Relaxed structures from a DFT study of N on O's site near the interface of amorphous HfO2 on amorphous InGa3Zn2O8

They can include metastable forms and reference structures, such as a clean host or a free molecule. Learned potentials proposed many of the starting structures, and made any amorphous part.

A periodic cell (Ga60Hf80In20NO319Zn40, net moment 1 μB), relaxed in HSE06:
520
Lattice="11 11 0 -11 11 0 0 0 25.96" pbc="T T T"
O -4.752 8.411 0.013
O 6.257 8.402 0.013
Ga 0.855 4.85 0.161
Ga 0.855 15.854 0.167
O 0.635 1.347 0.399
O 0.637 12.347 0.398
Ga -9.209 9.373 0.562
Ga 1.793 9.367 0.562
O 4.502 5.752 0.731
O -6.717 10.992 0.664
O 4.287 10.989 0.665
O 4.496 16.755 0.733
O 0.465 8.109 0.85
O 0.47 19.108 0.848
O -0.734 5.848 0.929
O -7.578 8.464 0.909
O 3.426 8.461 0.906
O -0.735 16.852 0.933
Zn -6.239 12.892 0.993
Zn 4.763 12.892 0.993
In -1.247 2.44 1.106
In -1.245 13.437 1.108
O -3.286 9.964 1.29
O 7.709 9.969 1.292
O 1.816 5.514 1.647
O -3.827 5.852 1.699
Zn -3.707 11.848 1.69
Zn 7.292 11.852 1.695
O 1.814 16.517 1.653
O -3.824 16.852 1.704
Zn -3.935 7.969 1.773
Zn 7.066 7.969 1.779
In -1.218 9.798 1.824
In 9.777 9.803 1.829
O -9.963 10.379 1.957
O 1.043 10.377 1.954
Ga -6.51 9.775 2.09
Ga 4.492 9.774 2.093
Ga -9.598 12.293 2.148
Ga 1.405 12.291 2.148
O -4.784 13.62 2.138
O 6.215 13.621 2.14
Zn -5.303 15.578 2.074
Zn 5.694 15.581 2.072
O -7.851 13.03 2.189
O 3.152 13.029 2.191
Ga 0.502 6.773 2.252
O -2.001 7.778 2.348
Ga 0.499 17.776 2.256
O 0.587 3.027 2.402
In 3.458 6.764 2.445
O 0.591 14.025 2.402
In 3.454 17.767 2.448
O -1.998 18.784 2.352
O -2.098 3.732 2.547
Ga -2.114 5.62 2.528
O -1.653 11.851 2.471
O 9.344 11.856 2.474
O -2.097 14.729 2.548
Ga -2.113 16.616 2.532
Zn 2.607 3.849 2.695
Zn 2.608 14.848 2.696
O -5.793 8.078 2.857
O 5.209 8.076 2.858
O -5.229 11.049 2.974
O 5.771 11.049 2.982
O 1.716 7.845 3.134
O 1.711 18.849 3.139
O 4.217 4.912 3.364
O 4.217 15.913 3.365
O -0.413 5.796 3.537
O -7.664 10.167 3.475
O 3.339 10.164 3.477
O -0.413 16.792 3.539
Zn -3.451 13.875 3.61
Zn 7.545 13.883 3.612
Ga 1.508 9.649 3.728
Ga -9.496 9.653 3.731
Zn -6.955 12.008 3.707
Zn 4.045 12.007 3.71
Ga 0.15 4.072 3.889
Ga 0.152 15.069 3.89
O -0.709 9.63 3.97
O -0.714 20.637 3.977
O 1.169 11.746 4.087
O -9.836 11.753 4.089
O -2.818 6.046 4.295
O -2.814 17.046 4.298
In -1.964 7.955 4.491
Ga -4.26 10.644 4.458
Ga 6.737 10.643 4.468
In -0.916 11.78 4.5
In 10.079 11.786 4.505
In -1.963 18.957 4.495
O 1.885 4.285 4.562
O 1.886 15.283 4.562
Ga -5.57 7.873 4.707
Ga 5.431 7.867 4.71
O -3.918 8.879 4.677
O 7.081 8.877 4.68
O 3.469 6.9 4.88
O -2.977 11.948 4.939
O 8.018 11.95 4.946
O 3.468 17.902 4.876
O -0.76 2.961 5.035
O -0.755 13.949 5.03
O -4.395 14.562 5.09
O 6.599 14.567 5.091
Ga 3.453 5.055 5.155
Ga 3.451 16.058 5.155
O 3.679 12.95 5.287
O -7.321 12.957 5.28
Ga -3.788 5.193 5.55
O 1.607 9.293 5.583
Ga -3.782 16.187 5.554
O 1.606 20.298 5.584
O -5.107 6.438 5.715
O 5.893 6.427 5.712
O -5.138 11.232 5.963
O 5.862 11.223 5.979
In -9.1 12.248 6.024
In 1.903 12.227 6.025
Ga 2.758 8.022 6.128
Ga 2.755 19.023 6.123
Zn -5.933 13.901 6.165
Zn 5.06 13.906 6.169
O -6.435 8.691 6.332
O 4.569 8.683 6.339
O -1.277 7.895 6.446
O -1.271 18.893 6.447
O -0.206 0.319 6.562
O -0.202 11.312 6.556
Zn 0.009 9.31 6.685
Zn 0.01 20.315 6.689
Ga -0.561 3.398 6.802
O 4.068 4.524 6.827
Ga -3.56 12.089 6.756
Ga 7.433 12.093 6.763
Ga -0.552 14.382 6.797
O 4.064 15.532 6.83
Ga -6.264 10.375 7.102
Ga 4.742 10.363 7.121
O 1.039 2.632 7.321
O -0.463 5.143 7.29
O -3.055 5.188 7.266
O 1.045 13.614 7.323
O -0.447 16.131 7.259
O -3.045 16.17 7.268
Zn -5.345 7.234 7.413
Zn 5.66 7.226 7.411
O -7.973 11.007 7.387
O 3.027 10.988 7.392
O -1.923 2.331 7.57
Ga -1.881 6.612 7.616
O -4.682 13.31 7.568
O -1.913 13.316 7.569
O 6.313 13.317 7.569
Ga -1.869 17.596 7.607
O 2.046 7.423 7.709
O 2.051 18.411 7.701
O -2.699 10.754 7.781
O 8.293 10.761 7.793
O -3.597 7.645 8.225
O 7.407 7.631 8.211
Ga -1.094 11.639 8.192
Ga 9.896 11.656 8.188
Zn 0.923 5.893 8.274
Zn 0.937 16.872 8.257
O -5.224 10.389 8.597
O 5.778 10.373 8.619
In -3.321 3.619 8.672
O 0.41 9.798 8.662
In -3.311 14.593 8.674
O 0.432 20.784 8.656
Ga 4.211 4.661 8.76
Ga -3.557 9.411 8.847
Ga 4.203 15.673 8.765
O 4.543 6.645 8.882
O -6.457 6.668 8.888
Ga 7.464 9.391 8.853
Ga -8.793 10.344 8.902
Ga 2.202 10.325 8.905
Zn 1.771 2.657 9.025
Zn 1.785 13.643 9.024
O -0.803 6.894 9.209
Zn -5.529 12.529 9.179
Zn 5.459 12.559 9.185
O -7.234 13.874 9.151
O 3.774 13.875 9.154
O -0.777 17.854 9.191
Ga 2.852 7.38 9.446
Ga 2.85 18.388 9.438
O -4.986 15.625 9.549
O 6.004 15.651 9.541
O 2.366 5.461 9.595
O -7.547 9.176 9.585
O 3.457 9.165 9.588
O 2.381 16.451 9.588
Ga -0.279 8.685 10.01
O -9.056 11.779 9.975
O 1.962 11.765 9.977
O -1.096 11.985 10.024
O 9.888 11.992 10.015
Ga -0.256 19.658 9.989
O 8.977 9.25 10.091
O -2.055 9.319 10.119
O -3.825 13.049 10.093
O 7.156 13.106 10.098
In -4.68 6.643 10.188
In 6.32 6.625 10.183
O -2.137 4.168 10.44
O -2.119 15.131 10.436
O -4.577 8.83 10.475
O 6.442 8.809 10.472
O 1.337 7.825 10.599
O 1.345 18.81 10.602
Ga -1.443 5.868 10.679
Ga -6.138 9.879 10.676
Ga 4.884 9.877 10.651
Ga -1.428 16.837 10.658
O 1.118 3.154 10.762
O -6.181 11.697 10.763
O 4.838 11.7 10.77
O 1.141 14.136 10.765
Ga -2.688 11.936 11.009
Ga 8.273 11.955 10.979
Zn -10.543 11.434 11.117
Zn 0.482 11.44 11.125
O -2.846 17.816 11.136
O -2.854 6.858 11.165
In -7.687 12.995 11.202
In 3.318 12.987 11.213
Ga 1.843 4.811 11.401
Ga 1.856 15.799 11.399
Zn -3.743 14.474 11.567
Zn 7.281 14.498 11.589
O 3.528 4.016 11.698
O -0.026 5.328 11.697
Ga 7.987 8.75 11.673
Ga -3.049 8.807 11.67
O 3.544 15.01 11.701
O -0.014 16.308 11.687
O 0.089 9.596 11.846
O 0.096 20.591 11.849
O -5.891 6.655 11.881
O 5.084 6.665 11.86
In -0.699 3.139 12.048
In -0.703 14.138 12.04
O -3.307 10.687 12.2
N 7.636 10.653 12.191
O -6.473 9.365 12.389
O 4.571 9.389 12.382
Ga 4.728 5.052 12.526
Ga 1.14 8.035 12.488
O -2.623 13.096 12.499
O 8.407 13.092 12.495
Ga 4.741 16.041 12.537
Ga 1.139 19.028 12.492
O 0.03 1.284 12.82
O 2.11 6.321 12.82
O 0.001 12.281 12.814
O 2.118 17.311 12.82
O 2.834 11.948 12.936
O -8.145 11.965 12.939
O -4.778 15.104 12.973
O 6.237 15.097 13.002
Zn 5.715 8.048 13.184
Zn -5.298 8.052 13.192
O 1.28 3.724 13.347
O 1.282 14.703 13.348
O -0.399 7.414 13.414
O 7.62 8.129 13.352
O -3.394 8.248 13.36
O -0.391 18.392 13.406
Zn -0.606 10.411 13.464
Zn 10.409 10.411 13.466
Zn -7.538 10.222 13.627
Zn 3.477 10.213 13.619
O -1.287 4.203 13.822
O -1.286 15.195 13.812
Hf 0.255 5.527 13.874
Hf 0.264 16.511 13.868
O 2.12 8.62 14.043
Hf 1.591 1.95 14.103
Hf -3.579 11.794 14.084
Hf 7.378 11.84 14.136
Hf 1.566 12.923 14.111
O 2.117 19.613 14.053
O 4.307 5.247 14.372
O 4.3 16.239 14.378
Zn -2.07 7.483 14.528
Zn -2.081 18.4 14.544
Hf 3.187 6.929 14.704
O -2.066 10.677 14.723
O 8.92 10.714 14.687
O -5.257 13.018 14.715
Hf 3.182 17.925 14.708
O 5.708 13.038 14.752
O -6.073 7.932 14.972
O 4.925 7.946 14.962
Hf -5.262 15.009 15.045
O -10.481 10.762 15.068
O 0.54 10.796 15.06
Hf 5.73 15.029 15.074
O -4.869 10.609 15.271
O 6.128 10.626 15.293
O -2.524 13.123 15.333
O 1.665 5.689 15.366
O 8.477 13.153 15.356
O 1.664 16.682 15.368
O -7.704 10.587 15.526
O 3.303 10.571 15.521
O 3.02 13.427 15.517
O -7.944 13.455 15.503
O -3.679 5.067 15.619
O -0.918 5.955 15.62
O -3.667 16.042 15.591
O -0.921 16.939 15.613
O 0.438 2.162 15.769
Hf -1.868 4.105 15.818
O 0.395 13.194 15.762
Hf -1.86 15.073 15.809
Hf -1.057 11.842 16.106
Hf 9.948 11.846 16.097
Hf -6.388 11.98 16.114
Hf 4.583 11.977 16.139
O -3.033 7.902 16.154
Hf -9.42 9.448 16.157
Hf 1.581 9.455 16.154
O -3.045 18.891 16.164
Hf -4.831 8.851 16.432
Hf 6.164 8.85 16.434
O 2.715 7.681 16.597
O 2.715 18.674 16.602
O 0.004 8.11 16.717
O -0.001 19.102 16.72
O -5.582 14.943 17.035
O -0.041 4.108 17.05
Hf 0.682 6.199 17.081
O 5.405 14.955 17.057
O -0.044 15.115 17.062
Hf 0.679 17.196 17.081
Hf 1.839 2.982 17.155
Hf 1.818 13.982 17.16
O -0.901 10.38 17.503
O 10.086 10.38 17.491
O -5.508 7.175 17.561
O 5.484 7.177 17.553
O -5.049 12.198 17.615
O 5.939 12.203 17.626
O -2.553 4.27 17.733
Hf -1.864 8.489 17.748
O -2.554 15.272 17.72
Hf -1.87 19.488 17.747
Hf -4.152 5.607 17.829
Hf -4.15 16.609 17.808
O -1.459 1.83 17.879
O -6.061 9.699 17.916
O -3.516 9.68 17.91
O 4.933 9.703 17.919
O 7.478 9.681 17.911
O -8.849 10.087 17.897
O 2.152 10.098 17.891
O -1.474 12.835 17.88
O -7.496 12.866 17.886
O 3.49 12.87 17.899
O 2.174 4.825 18.01
O 2.172 15.822 18.012
Hf -7.311 8.068 18.44
Hf 3.684 8.07 18.438
O 1.063 1.775 18.565
O 1.042 12.767 18.564
O -2.759 6.838 18.689
O -2.761 17.837 18.687
Hf -5.72 13.829 18.804
Hf 5.27 13.827 18.818
Hf -0.934 3.64 18.906
O -0.243 5.753 18.913
Hf -0.945 14.647 18.908
O -0.245 16.759 18.916
O 1.66 7.508 18.989
O 1.663 18.506 18.992
Hf -4.594 10.928 19.214
Hf 6.402 10.928 19.218
Hf -0.926 11.423 19.248
Hf 10.072 11.412 19.247
Hf -8.324 11.492 19.314
Hf 2.668 11.49 19.325
O -4.914 15.748 19.427
O 6.098 15.734 19.453
O -0.866 19.43 19.548
O -0.865 8.42 19.551
O 3.834 6.436 19.666
O 3.836 17.43 19.666
O -4.087 13.088 19.803
O 6.907 13.083 19.809
Hf 1.778 5.616 19.92
Hf 1.778 16.617 19.921
O -6.371 11.927 19.984
O 4.62 11.928 19.993
O -7.733 9.408 20.09
O 3.26 9.412 20.09
O -2.637 10.801 20.111
O 8.359 10.799 20.111
O -10.224 10.778 20.172
O 0.773 10.775 20.174
O 0.738 3.89 20.325
O -2.126 4.515 20.288
O 0.731 14.893 20.324
O -2.138 15.522 20.279
O -1.115 2.067 20.446
O -6.807 14.435 20.434
O 4.184 14.437 20.444
Hf -1.543 17.502 20.448
Hf -1.541 6.498 20.451
Hf 0.961 8.763 20.512
O -1.128 13.077 20.454
Hf 0.965 19.765 20.509
O -4.861 9.745 20.922
O 6.135 9.747 20.927
O -8.628 12.587 21.132
O 2.359 12.595 21.136
Hf 4.732 5.32 21.18
Hf 4.726 16.322 21.192
O 0.407 6.784 21.271
O -2.943 7.685 21.328
Hf -3.413 14.269 21.282
Hf 7.573 14.28 21.277
O 0.406 17.79 21.271
O -2.945 18.688 21.325
Hf 0.57 2.271 21.521
Hf 0.559 13.284 21.531
O 2.656 5.593 21.745
O 2.652 16.596 21.747
Hf -2.903 9.63 21.799
Hf 8.095 9.631 21.801
Hf 4.369 9.049 21.868
Hf -6.628 9.052 21.867
O -0.734 9.466 21.932
O -0.738 20.469 21.931
O -4.379 4.92 21.997
O -5.722 7.184 22.009
O 5.28 7.182 22.007
Hf -6.787 13.005 21.999
Hf 4.203 13.005 22.006
O -4.374 15.915 21.983
O 2.279 8.436 22.14
O 2.278 19.441 22.141
O -1.879 5.73 22.507
O -6.755 10.966 22.531
O 4.232 10.964 22.532
O -4.778 13.153 22.512
O 6.211 13.158 22.513
O -1.878 16.726 22.495
O -2.313 2.801 22.905
O -2.305 13.806 22.917
O -6.768 14.967 22.898
O 4.224 14.97 22.905
Hf -3.779 17.688 22.948
Hf -3.78 6.693 22.955
O 0.482 3.451 23.121
Hf 1.628 6.768 23.071
O 0.478 14.462 23.128
Hf 1.626 17.773 23.072
O 0.425 0.928 23.234
O 0.422 11.933 23.239
O -3.865 8.736 23.456
O 7.147 8.728 23.463
O -2.336 10.745 23.483
O 8.661 10.748 23.485
Hf -0.344 10.148 23.735
Hf -0.348 21.148 23.735
Hf -1.326 4.337 23.826
Hf -1.333 15.354 23.841
O 0.344 8.21 23.976
O -6.751 8.926 24.016
O 4.256 8.924 24.015
O -7.833 12.709 24.02
O 3.164 12.709 24.026
O 0.339 19.213 23.976
O 3.09 6.357 24.409
Hf -3.903 13.224 24.411
Hf 7.094 13.226 24.408
O 3.087 17.36 24.409
O 0.292 5.788 24.492
O -5.228 5.977 24.469
O 5.775 5.973 24.465
O 0.294 16.793 24.498
Hf -7.072 10.863 24.564
Hf 3.925 10.861 24.565
Hf 1.271 2.164 24.672
O -4.916 11.324 24.708
O 6.082 11.324 24.704
Hf 1.269 13.171 24.675
O -2.568 17.688 24.745
Hf 4.132 4.487 24.775
O -2.582 6.719 24.755
Hf 4.131 15.491 24.782
O -2.982 3.985 24.986
O -9.076 10.317 24.973
O 1.925 10.31 24.971
O -2.986 14.981 24.996
Hf -3.51 9.937 25.127
Hf 7.487 9.939 25.129
Hf -0.818 7.36 25.384
Hf -6.391 7.463 25.36
Hf 4.614 7.459 25.358
O -5.586 14.018 25.407
O 5.415 14.021 25.41
Hf -0.818 18.363 25.388
O -0.337 3.492 25.52
O 2.319 3.822 25.458
O -1.401 9.426 25.488
O -0.337 14.497 25.526
O 2.319 14.824 25.465
O -1.406 20.424 25.49
Zn -3.781 5.521 25.792
Zn -3.787 16.521 25.796
O -2.781 12.351 25.896
O 8.214 12.356 25.896
